formula, symmetry, system, method, remark, result, observed
RuIrCo, Pmm2, -, PET-OMat-S (machine-learned potential), without LO-TO splitting, ω_max(Γ) 208 1/cm, -
AgMnPO5, P-1, -, MACE-MPA-0 (machine-learned potential), -, G_VRH 21.23 GPa; polycrystalline Young's modulus (Hill) 54.61 GPa; νH 0.286; polycrystalline longitudinal sound velocity 3.885 km/s; aggregate shear-wave velocity VS 2.127 km/s; θD from the mean sound velocity 307.5 K, -
Bi2TeO6, Aea2, (001)-plane biaxial strain: -0.75%, DFT-r2SCAN, -, maximum first-shell O–neighbour separation r_max 2.376 Å; relative change in the (001) interplanar spacing 0.370 %, -
Nb4Ru3PtSi8, I-42m, at the lattice parameters of Nb4Ni3PtSi8, N12, -, calculated E_gap 0.00 eV, -
SrO2, Pnma, -, DFT-r2SCAN, -, harmonic average of the effective mass of holes over crystal directions 1.655 m₀, -
RbMoO3Cl, P21/m, -, revTPSS, doubtful: it includes the strain energy of another functional's geometry, formation energy from the elements -1.75 eV/atom, -
Mg2Co2Pb, P4/mbm, -, TASK, -, net magnetization 0.53 μB per atom, -
ScHf3Co8, R3m, -, LAK, -, DOS within ~0.4 eV of EF 1.259 states/eV per atom, -
Ta3Sb2, R-3m, -, DFT-PBEsol, without LO-TO splitting, ω_max(Γ) 212 1/cm, -
Ti3TaIn2C2, P3m1, -, DFT-r2SCAN, -, bulk elastic modulus 151 GPa, -
WRu2Ni3Al4, P4mm, under uniaxial strain of +2% in the [110] direction, DFT-r2SCAN, -, mean atomic volume 12.8 A^3/atom, -
ordered In0.5Ga0.5S0.5Se0.5, Pmn21, (001)-plane biaxial strain: -1%, DFT-r2SCAN, -, unit-cell parameter a 3.826 Å; length of lattice vector b 4.846 Å; cell parameter along the c axis 10.36 Å; density 5.112 g/cm3; average nearest-neighbor distance 2.439 Å; shortest S nearest-neighbour distance 2.380 Å, -
Ni4In2SnSb, Pm, -, DFT-PBEsol, -, mean atomic volume 15.8 A^3/atom, -
S, P41212, under an applied pressure of 4 GPa, HSE06+D3(BJ), -, calculated E_gap 0.00 eV, S (Fddd) at ambient pressure: band gap 2.65 eV (298 K)
ZrTaMo4, Cmmm, -, SCAN, -, DOS within ~0.2 eV of EF 0.524 states/eV per atom, -
K6H4ClF, C2/m, -, DFT-r2SCAN, -, mean atomic volume 23.5 A^3/atom, -